Crystal	Symmetry	Case	Theory	Remark	Surface energy γ [J m-2]
(100) Sr2In2O5 surface	#12	slab thickness = 14.4 Å	r2SCAN	-	0.68
(100) CaGa2SiN4 surface	#121	slab thickness = 9.8 Å	HISS+SOC	doubtful: it includes the strain energy of another functional's geometry	2.49
(100) Co2PtSi2 surface	#127	slab thickness = 16.5 Å	PBEsol	doubtful: a missing or small moment may come from starting with too little spin, or none	2.27
(100) CeCuOTe surface	#129	slab thickness = 4.0 Å	PBEsol+SOC	-	0.64